Computed values

[ωB97X-D3(BJ)] the gas-phase ligand exchange Co(acac)2 + BCl3 → Co(acac)Cl + BCl2OC(CH3)(CHC(CH3)(O)), acac: acetylacetonate: Co–O interatomic distance for the bond that reacts in the first reactant = 1.95 Å, Mayer bond order (MBO) of the reactive Co–O bond in the first reactant = 0.97, q_Hirshfeld(Co) in the first reactant = 0.43 e, reacting B-Cl bond distance in reactant 2 = 1.74 Å, Mayer bond order in reactant 2 of the B–Cl bond involved in the reaction = 1.33, Hirshfeld atomic charge q(B) in the second reactant = 0.16 e
[ωB97X-D3(BJ)] the product complex of the gas-phase protolysis Co(acac)2 + HI → Co(acac)I + Hacac, quartet; Hacac: acetylacetone (enol), acac: acetylacetonate: d(Co–O) for the bond broken by the reaction = 2.05 Å, Co-O Mayer bond order (bond broken by the reaction) = 0.29, d(H–I) for the bond broken by the reaction = 4.89 Å, H-I Mayer bond order (bond broken by the reaction) = 0.00, cobalt–iodine distance for the bond that the reaction forms = 2.53 Å, Mayer bond order of the new Co–I bond made by the reaction = 0.88